Formula; Symmetry; Case; Method; Substitution energy E_sub [eV]
Si2N2O; Cmc21; Sb substituting for Si, 1 in 12; MACE-MPA-0+D3(BJ) (machine-learned potential); 5.74